| Crystal | Symmetry | Case | Functional | Calculated E_gap [eV] |
|---|---|---|---|---|
| VCo | Pm-3m | [111] axis strained by +3%, remaining dimensions unchanged | WC | 0.00 |